Calculated properties

When YHSe in P-6m2, #187 is calculated with r2SCAN+rVV10, the formation enthalpy is -1.69 eV per atom. We ran DFT-r2SCAN on SrNi2 in Fd-3m, #227 and found that its formation enthalpy is 0.10 eV per atom.